Ga3AlP4 (space group P-43m), Cr on Al's site, an ordered alloy
functional: r2SCAN with HSE06 band edges
remark: less sure for a partly filled d or f shell; a charge may not be stable; this method missed its lab check
(-1/-2) double acceptor level above the valence band: 1.99 eV
(-1/-2) double acceptor level below the conduction band: 0.29 eV

gallium arsenide (GaAs), defect pair of a S-on-As substitution and an interstitial H atom, overall spin moment 0 μB when the defect charge is +2, 1 μB when it is +1, metastable arrangement when it is +1
functional: r²SCAN
remark: one charge is never the lowest (negative U); the pair isn't bound at some charges; this method missed its lab check
(+2/+1) double donor level above the valence band: 0.66 eV
(+2/+1) double donor level below the conduction band: 0.30 eV

Al8SbAs7 (space group F-43m), C-on-Al substitution, ordered alloy, 16e site, 3 As + 1 Sb neighbours at a mean 2.49 Å
functional: HSE06
remark: a charge may not be stable; this method missed its lab check
acceptor ionization energy (0/-1): 1.62 eV
(0/-1) acceptor level below the conduction band: 0.04 eV

wurtzite CdSe (space group P63mc), interstitial Au
functional: DD-RSH-CAM + a hydrogenic model with r2SCAN's band mass
remark: a lower state may be missing; spin-orbit coupling matters here, and is left out; less sure for a partly filled d or f shell; this method missed its lab check
(+1/0) donor level above the valence band: 2.09 eV
donor ionization energy (+1/0): 0.02 eV

monoclinic hafnium oxide, defect pair of a Mg-on-Hf substitution and an Y-on-Hf substitution, most stable configuration of each charge state
functional: r²SCAN
remark: the pair may not be bound; its two charges lie on unlike sites or axes; not checked against measurements
(-1/-3) transition level above the valence band: 0.76 eV
pressure coefficient of the (-1/-3) charge transition level with respect to the valence band edge: 10 meV/GPa
d[EC − ε(-1/-3)]/dP: -5 meV/GPa

diamond cubic Si (space group Fd-3m), Au on Si's site next to S on Si's site, net spin 1 μB at charge 0 and 0 μB at charge -1
functional: HISS
remark: this method missed its lab check
acceptor ionization energy (0/-1): 1.19 eV
(0/-1) acceptor level below the conduction band: 0.23 eV

magnesium oxide (MgO), Fe-on-Mg substitution, total spin moment of 4 μB in the 0 charge state and 3 μB in the -1 charge state
functional: DD-r2SCAN
acceptor ionization energy (0/-1): 7.47 eV
(0/-1) acceptor level below the conduction band: 1.16 eV

ferroelectric lithium tantalate (space group R3c), Sc-on-Ta substitution
functional: r2SCAN with HSE06 band edges
remark: less sure for a partly filled d or f shell; the host's gap is unsure
(+2/+1) double donor level above the valence band: 1.03 eV
(+2/+1) double donor level below the conduction band: 4.41 eV

GaAl3P4 (gallium aluminum phosphide) (space group P-43m), Na-on-Ga substitution, ordered alloy
functional: HSE06
acceptor ionization energy (0/-1): 0.62 eV
(0/-1) acceptor level below the conduction band: 1.69 eV
(-1/-2) double acceptor level above the valence band: 0.97 eV
(-1/-2) double acceptor level below the conduction band: 1.34 eV

Al7BN8 (space group Cm), interstitial Ru atom, ordered alloy
functional: r2SCAN with HSE06 band edges
remark: a lower state may be missing; less sure for a partly filled d or f shell; the host's gap may be too narrow
(+2/0) transition level above the valence band: 2.15 eV
(+2/0) transition level below the conduction band: 2.93 eV
acceptor ionization energy (0/-1): 3.54 eV
(0/-1) acceptor level below the conduction band: 1.55 eV

bixbyite scandium oxide, interstitial H atom, total spin moment of 1 μB in the 0 charge state and 0 μB in the -1 charge state
functional: r²SCAN
remark: one charge is never the lowest (negative U); this method missed its lab check
acceptor ionization energy (0/-1): 1.52 eV
(0/-1) acceptor level below the conduction band: 2.91 eV

zinc-blende SiGe, defect pair of a missing Ge atom and an interstitial H atom, ordered-alloy cell, N↑ − N↓ equivalent to 1 μB with defect charge 0 and 0 μB with defect charge -1
functional: HISS
remark: the same atoms are lower as another defect; the spin is unsure; this method missed its lab check
acceptor ionization energy (0/-1): 0.81 eV
(0/-1) acceptor level below the conduction band: 0.55 eV

Zn4SeS3 (space group P-43m), B on Se's site, an ordered alloy
functional: r2SCAN with HSE06 band edges
remark: a charge may not be stable; an unsure finite-size correction; the host's gap may be too narrow
(+5/+3) transition level above the valence band: 0.05 eV
(+5/+3) transition level below the conduction band: 2.99 eV

single Ga atom adsorbed on a suspended 2H-WS2 monolayer
functional: HSE06
remark: depends on the cell's size; the carrier is lower when delocalised; such values missed their lab check
acceptor ionization energy (0/-1): 2.79 eV
(0/-1) acceptor level below the conduction band: -0.43 eV
CTL (0/-1) w.r.t. vacuum: -3.32 eV

3C-SiC (space group F-43m), Mn on Si's site, net spin 3 μB at charge 0 and 4 μB at charge -1
functional: HSE06
acceptor ionization energy (0/-1): 1.61 eV
(0/-1) acceptor level below the conduction band: 0.62 eV

BiSbTe3 (space group P2/m), interstitial P atom, ordered alloy
functional: r2SCAN+rVV10 with HSE06 band edges
remark: an unsure finite-size correction; a lower state may be missing; spin-orbit coupling matters here, and is left out; a charge may not be stable; this method missed its lab check
(+3/-1) transition level above the valence band: 0.26 eV
(+3/-1) transition level below the conduction band: 0.35 eV